DFT results

Cu2O (space group Pn-3m), temperature: 600, bands: hse06, carriers: holes, doping: 21; r2SCAN's bands fitted to HSE06's (with spin-orbit coupling); band gap of the bands used, in HSE06 with spin-orbit coupling 1.92 eV
BaHfS3 (space group P63/mmc); DFT-r2SCAN; magnetic moment 0.00 μB per atom
NaBi3S5 (space group #12); r2SCAN+rVV10; shear modulus 22 GPa; Young's modulus 58 GPa
NaLiCa4Sb2O2 (space group #115); HSE06 with spin-orbit coupling where it matters, at 300 K; density-of-states mass of the holes in HSE06 0.55 mₑ; density-of-states mass of the electrons in HSE06 0.59 mₑ
Sc6Ir12Ga2Al3Sn (space group P4/mmm); DFT-r2SCAN; shear modulus 100 GPa; Young's modulus 259 GPa
In3AlSe4 (space group #156); r2SCAN with the gap of HSE06, with independent particles; film's extinction coefficient k at 248 nm 1.99; film's refractive index n at 248 nm 2.83
OsSi2 (space group #64), temperature: 300; DFT-r2SCAN; lattice thermal conductivity along c at 300 K by the Boltzmann equation in r2SCAN 19.38 W/(m K)
NaCo2As2 (space group #139); DFT-r2SCAN; phonon-limited resistivity at 300 K 32.8 μΩ cm
Ba2Pb2Mn3O10 (space group Cmce); r2SCAN+U; volume 13.8 Å³ per atom
τ-MnAl (space group P4/mmm), (110) surface; DFT-r2SCAN; surface energy 1.79 J/m²
O'3-NaNiO2 (space group #12), temperature: 300; Boltzmann equation in the hybrid HSE06 (remark: without scattering by spins); mean lattice thermal conductivity at 300 K by the Boltzmann equation in HSE06 17.52 W/(m K); lattice thermal conductivity in its worst direction at 300 K by the Boltzmann equation in HSE06 7.72 W/(m K); ratio of the best direction's lattice thermal conductivity to the worst's at 300 K by the Boltzmann equation in HSE06 4.25
Y3AlC3 (space group #62), (001) facet; DFT-r2SCAN; surface energy 1.16 J/m²